First-principles data

With optB88-vdW//r²SCAN+rVV10, we obtain for the reaction Ru(EtCp)2 → C14H17Ru* + H* (by C-H scission, on the surface's metal atoms; Ru(EtCp)2 = bis(ethylcyclopentadienyl)ruthenium) at a full inhibitor layer of butanal (bound by butanal → C4H7O* + ½ H2; 5.6 per nm²), less one molecule per cell, on clean TiN(100) (1.78 nm² cell) (remark: not checked against measurements; a higher saddle may lie on the way; an unconfirmed saddle) a transition-state energy (relative to the separated reactants) of 1.45 eV, an activation barrier (from the adsorbed state) of 2.29 eV and a shift of the transition-state energy by the inhibitor (inhibited less uninhibited surface, each at its best site) of 1.23 eV.

Calculations on the reaction Si-O + H2O → Si-OH + H-O of one molecule with one Si-O bond in organosilicate glass (SiCOH) with 25% of its bridges as Si-CH2-Si (Si32C16O48H32 model) (at one 1.63 Å bond picked as typical, with the attacked Si bonded to 4 O, and the leaving O to 2 Si at an angle of 144° to the bond) with r²SCAN+rVV10 (remark: barely checked against measurements; the glass is a bond-switching model; probably about 0.2 eV too low, to judge by coupled cluster on molecules) yield a transition-state energy (relative to the free gas and the empty glass) of 1.45 eV and an activation barrier (from the molecule's lowest state beside the bond) of 1.88 eV.

Calculations on the reaction O-[C6H15Si]* + HfCp(NMe2)3 → O-Hf(C5H5)(NMe2)2* + [C6H15Si]NMe2 (HfCp(NMe2)3 = (cyclopentadienyl)tris(dimethylamido)hafnium) at a full inhibitor layer of butyl(dimethylamino)dimethylsilane (bound by SiMe2(nBu)(NMe2) + H* → SiC6H15* + C2H7N; 2.5 per nm²) on OH-terminated amorphous HfO2 (6.7 OH nm⁻²) (1.19 nm² cell) with rev-vdW-DF2//r²SCAN+rVV10 (remark: not checked against measurements; from a constrained structure, not a true saddle; one patch of a glass that a learned potential made) yield a transition-state energy (relative to the separated reactants) of 3.79 eV and an activation barrier (from the adsorbed state) of 4.49 eV.

Calculations on the reaction [C4H9S]* + Ru(dmbd)(CO)3 → [C4H9S]Ru(dmbd)(CO)2* + CO (Ru(dmbd)(CO)3 = tricarbonyl(2,3-dimethylbutadiene)ruthenium) at a full inhibitor layer of butanethiol (bound by BuSH → C4H9S* + ½ H2; 5.7 per nm²) on bare Ru(0001) (1.57 nm² cell) with rev-vdW-DF2//r²SCAN+rVV10 (remark: not checked against measurements; from a constrained structure, not a true saddle) yield a transition-state energy (relative to the separated reactants) of 6.34 eV and an activation barrier (from the adsorbed state) of 6.73 eV.

With HSE06-D3(BJ)//r²SCAN+rVV10, we obtain for the reaction [C2H3O2]* + MoOF4 → F* + [C2H3O2]MoOF3 at a full inhibitor layer of acetic acid (bound by AcOH + OH* → C2H3O2* + H2O; 3.4 per nm²) on OH-terminated amorphous SiO2 (4.1 OH nm⁻²) (1.45 nm² cell) (remark: not checked against measurements; from a constrained structure, not a true saddle; one patch of a glass that a learned potential made; the slab has a lower form) a transition-state energy (relative to the separated reactants) of -0.26 eV and an activation barrier (from the adsorbed state) of 0.74 eV.

Calculations on the reaction MoOF4 → MoOF3* + F* at a full inhibitor layer of acetic acid (bound by AcOH + NH2* → C2H3O2* + NH3; 4.3 per nm²), less one molecule per cell, on a-Si3N4 slab terminated by NH2 (4.3 nm⁻²) and NH (4.3 nm⁻²) (1.16 nm² cell) with HSE06-D3(BJ)//r²SCAN+rVV10 (remark: not checked against measurements; from a constrained structure, not a true saddle; its edge-sharing tetrahedra may be unusually reactive; one patch of a glass that a learned potential made; the slab has a lower form; the true top may be higher) yield a transition-state energy (relative to the separated reactants) of -0.22 eV, an activation barrier (from the adsorbed state) of 0.97 eV and a shift of the transition-state energy by the inhibitor (inhibited less uninhibited surface, each at its best site) of 0.19 eV.

Calculations on the reaction Ge-S + H2O → Ge-OH + H-S of one molecule with one Ge-S bond in amorphous GeS2 (at one 2.14 Å bond picked for a low transition state and for a low product, with the attacked Ge bonded to 3 S, and the leaving S to 2 Ge at an angle of 100° to the bond) with r²SCAN on r²SCAN+rVV10 geometries (remark: barely checked against measurements; a learned potential made the glass; probably about 0.2 eV too low, to judge by coupled cluster on molecules; the attacked bond doesn't fully break) yield a transition-state energy (relative to the free gas and the empty glass) of 0.00 eV and an activation barrier (from the molecule's lowest state beside the bond) of 1.26 eV.

Calculations on the reaction Mo(CO)6 → Mo(CO)5* + CO* at a full inhibitor layer of thiophene (bound by thiophene → C4H4S*; 2.7 per nm²) on clean W(110) (1.48 nm² cell) with r²SCAN+rVV10 (remark: not checked against measurements; the top may be a constrained point on the way into the layer) yield a transition-state energy (relative to the separated reactants) of 0.18 eV and a shift of the transition-state energy by the inhibitor (inhibited less uninhibited surface, each at its best site) of 5.78 eV.

Calculations on the reaction O-H* + AlMe3 → O-AlMe2* + CH4 (AlMe3 = trimethylaluminium) on amorphous Al2O3 with 7.2 OH per nm² (1.11 nm² cell) with optB88-vdW//r²SCAN+rVV10 (remark: r2SCAN+rVV10 missed its lab check on barriers; a lower path may exist; one patch of a glass that a learned potential made; the slab has a lower form) yield a transition-state energy (relative to the separated reactants) of -1.48 eV.

With r²SCAN on r²SCAN+rVV10 geometries, we obtain for the reaction Si-H + HBr → Si-Br + H2 of one molecule with one Si-H bond in a-SiCN:H with 39 at.% H (modeled as Si36N22C28H54) (at one 1.47 Å bond picked as typical, with the attacked Si bonded to 1 H and 3 N, and the leaving H to 1 Si) (remark: barely checked against measurements; the glass is a bond-switching model; probably about 0.2 eV too low, to judge by coupled cluster on molecules) a transition-state energy (relative to the free gas and the empty glass) of 1.21 eV and an activation barrier (from the molecule's lowest state beside the bond) of 1.46 eV.

With optB88-vdW//r²SCAN+rVV10, we obtain for the reaction Ru(C6H6)(chd) → C12H13Ru* + H* (by C-H scission; Ru(C6H6)(chd) = (benzene)(1,3-cyclohexadiene)ruthenium) on bare Mo(110) (1.12 nm² cell) (remark: r2SCAN+rVV10 missed its lab check on barriers) a transition-state energy (relative to the separated reactants) of -2.87 eV.

With r²SCAN+rVV10, we obtain for the reaction RuO4 → RuO3* + O* at a full inhibitor layer of benzenethiol (bound by PhSH → C6H5S* + ½ H2; 5.4 per nm²) on bare Cu(111) (1.48 nm² cell) (remark: not checked against measurements; the top may be a constrained point on the way into the layer) a transition-state energy (relative to the separated reactants) of 2.60 eV and a shift of the transition-state energy by the inhibitor (inhibited less uninhibited surface, each at its best site) of 5.41 eV.